[MS-B86bl] Sc₆Ru₄CuAu in I4/mmm, No. 139 (remark: doubtful: it includes the strain energy of another functional's geometry): formation energy referenced to the P4/mmm phases of Sc₃Ru₂Au and Sc₃Ru₂Cu = -3.788 meV atom⁻¹